Simulation summary

Sc4CoCu2Al (R-3m); DFT-r2SCAN; ρλ product along the least favorable axis 16.7 ×10⁻¹⁶ Ω m²; spin polarization of the current 25 %
double perovskite Sr2FeIrO6 (C2/m, No. 12); r2SCAN+U; ρλ product along the least favorable axis 29.8 ×10⁻¹⁶ Ω m²; spin polarization of the current -100 %
Sr2SnBiN (P4/mmm, No. 123); r2SCAN+rVV10; ρλ product along the least favorable axis 28.9 ×10⁻¹⁶ Ω m²
PtAuBi6 (R-3, No. 148); r2SCAN+rVV10; ρλ product along the least favorable axis 17.1 ×10⁻¹⁶ Ω m²
PtCuAl (C2/m, No. 12); DFT-r2SCAN; ρλ product along the least favorable axis 11.0 ×10⁻¹⁶ Ω m²
Sr2Ca3Pt4 (P21/c, No. 14); DFT-r2SCAN; ρλ product along the least favorable axis 44.1 ×10⁻¹⁶ Ω m²
Ba3In2 (I4/mmm, No. 139); DFT-r2SCAN; ρλ product along the least favorable axis 116 ×10⁻¹⁶ Ω m²
Zr2V2FeCo (Amm2, No. 38); DFT-r2SCAN; ρλ product along the least favorable axis 46.8 ×10⁻¹⁶ Ω m²
Ni2RhS4 (P-1, No. 2); DFT-r2SCAN; ρλ product along the least favorable axis 91.7 ×10⁻¹⁶ Ω m²
La2ZnIn3 (Pmm2, No. 25); DFT-r2SCAN; ρλ product along the least favorable axis 32.4 ×10⁻¹⁶ Ω m²
SrCa2Ir (Cmcm); DFT-r2SCAN; ρλ product along the least favorable axis 29.4 ×10⁻¹⁶ Ω m²
Tb6FeSb2 (P-62m, No. 189); r2SCAN+rVV10; ρλ product along the least favorable axis 35.8 ×10⁻¹⁶ Ω m²; spin polarization of the current -12 %
Pd2MnSi (Cmcm); DFT-r2SCAN; ρλ product along the least favorable axis 22.9 ×10⁻¹⁶ Ω m²; spin polarization of the current 38 %
Ir4CuB3 (Pmmm, No. 47); DFT-r2SCAN; ρλ product along the least favorable axis 47.8 ×10⁻¹⁶ Ω m²
Mn2RhPd9 (P4/mmm, No. 123); DFT-r2SCAN; ρλ product along the least favorable axis 14.8 ×10⁻¹⁶ Ω m²; spin polarization of the current 45 %
BaSrAs (P21/m, No. 11); r2SCAN+rVV10; ρλ product along the least favorable axis 322 ×10⁻¹⁶ Ω m²; spin polarization of the current 28 %
RbPtOsO6 (Imma); DFT-r2SCAN; ρλ product along the least favorable axis 53.1 ×10⁻¹⁶ Ω m²; spin polarization of the current -21 %
MnCoB2 (Pmc21, No. 26); DFT-r2SCAN; ρλ product along the least favorable axis 17.9 ×10⁻¹⁶ Ω m²; spin polarization of the current -4 %
Ca2Cu4Ga3 (Cmce); DFT-r2SCAN; ρλ product along the least favorable axis 15.3 ×10⁻¹⁶ Ω m²
Zr3GeAs2 (Immm); DFT-r2SCAN; ρλ product along the least favorable axis 14.2 ×10⁻¹⁶ Ω m²
Ni5Al2 (Cccm, No. 66); DFT-r2SCAN; ρλ product along the least favorable axis 22.9 ×10⁻¹⁶ Ω m²
In2Al (I4/mcm); DFT-r2SCAN; ρλ product along the least favorable axis 8.82 ×10⁻¹⁶ Ω m²
Sc6PtSe2 (P-62m, No. 189); DFT-r2SCAN; ρλ product along the least favorable axis 48.8 ×10⁻¹⁶ Ω m²; spin polarization of the current 30 %
Sc3PtGa2 (P4/mmm, No. 123); DFT-r2SCAN; ρλ product along the least favorable axis 26.9 ×10⁻¹⁶ Ω m²